transition-state theory on optB88-vdW//r2SCAN+rVV10 (no better than guessing on published processes) predicts that the initial uptake of bis(cyclopentadienyl)dimethylhafnium with no inhibitor on a-MoO3 (4.1 OH/nm², model of Mo native oxide) vs. a-SiO2 (4.1 OH/nm²) (gas-phase precursor at a pressure of 10 Pa) (remark: r2SCAN+rVV10 missed its lab check on sticking probabilities; first steps on ideal surfaces, not a film's selectivity; one patch of a glass that a learned potential made; the slab has a lower form; this approach missed its lab check on selectivity; uptake on oxidised Mo may be too high) has a log₁₀ of the uptake-rate ratio of oxidized Mo to SiO2 at 150 °C of 0.0, a log₁₀ of the uptake-rate ratio of oxidized Mo to SiO2 at 250 °C of 0.0 and a log₁₀ of the uptake-rate ratio of oxidized Mo to SiO2 at 350 °C of 0.0.